First-principles data

| formula | symmetry | system | functional | remark | result |
|---|---|---|---|---|---|
| BeSnPAs | I2₁2₁2₁, orthorhombic | Bi_{Sn}, sublattice concentration 1/10 | HSE06 | doubtful | calculated widest gap near the Fermi level 0.426 eV |
| BaHfAs₂O₈ | P3̄, trigonal | Bi_{As}, sublattice concentration 1/6 | DD-RSH-CAM | doubtful | calculated widest gap near the Fermi level 5.684 eV |
| ordered K₀.₅Na₀.₅RuO₃ | C2/c, monoclinic | - | r2SCAN+D3(BJ) | not the ground state | calculated widest gap near the Fermi level 0.826 eV; calculated gap between filled and empty levels 0.826 eV |
| Sr₃Sn₁₂PSe₁₄ | C2, monoclinic | - | vdW-DF3-opt1 | - | calculated widest gap near the Fermi level 0.318 eV; calculated gap between filled and empty levels 0.000 eV |
| InGa₂P₂As | Pmm2, orthorhombic | Si_{As} (next to 4 Ga), sublattice concentration 1/4 | HSE06 | - | calculated widest gap near the Fermi level 1.285 eV; calculated gap between filled and empty levels 0.000 eV |
| BaCa₂MgSi₂O₈ | P3̄, trigonal | S_{O} (4-fold site), doped with 12.5% sulfur | GW (G0W0@r2SCAN) | - | calculated widest gap near the Fermi level 6.596 eV; calculated gap between filled and empty levels 6.596 eV |
| NaCuMnSe₂ | Cm, monoclinic | Ag_{Cu}, sublattice concentration 1/6 | HSE06 | - | calculated widest gap near the Fermi level 1.668 eV; calculated gap between filled and empty levels 1.668 eV; net spin moment of the cell 0.000 μB; largest spin moment on one atom 4.433 μB |
| ordered In₀.₇₅Al₀.₂₅P₀.₅Sb₀.₅ | Amm2, orthorhombic | neutral P_{Sb} (next to 4 In), 32-atom simulation cell | HSE06 | - | calculated widest gap near the Fermi level 0.685 eV; calculated gap between filled and empty levels 0.685 eV |